First-principles data

Task: estimate the DFT-r2SCAN result for an In atom (bonded to 6 O; to 5 O without the defect; 3.64 Å from the defect) at an O vacancy holding one H (charge -1; as H on metal; the missing O was bonded to 3 In; nearest metals Ga at 1.6 Å, In at 2.1 Å, In at 2.1 Å, In at 2.2 Å and In at 3.9 Å) in amorphous In-Ga-Zn oxide (In:Ga:Zn = 10:1:1) (remark: not checked against measurements; a learned potential made the glass; it may ionize in a larger cell; metals trap two of the electrons, and in HSE06 such forms are almost never as stable as charge +1; without the cell's charged background, about 0.2 eV higher per unit of positive charge; with the core hole its sign may differ).
Answer: In 1s binding energy shift without final-state effects, relative to the In average in the defect-free film 0.33 eV and initial-state In 1s core-level shift (CLS) from the same atom's binding energy in the pristine structure 0.16 eV

Q: What does DFT-r2SCAN give for an In atom (bonded to 5 O and 1 H; to 6 O without the defect; 2.12 Å from the defect) at an O vacancy holding one H (charge +1; as H on metal; the missing O was bonded to 2 In and 2 Zn; nearest metals Zn at 2.0 Å, In at 2.2 Å, In at 2.2 Å, Zn at 2.5 Å and Zn at 3.5 Å) in amorphous indium gallium zinc oxide with an atomic ratio of In:Ga:Zn = 2:1:1 (remark: not checked against measurements; a learned potential made the glass; without the cell's charged background, about 0.2 eV higher per unit of positive charge; with the core hole its sign may differ)?
A: The In 1s binding energy shift without final-state effects, relative to the In average in the defect-free film is 0.56 eV and the initial-state In 1s core-level shift (CLS) from the same atom's binding energy in the pristine structure is 0.49 eV.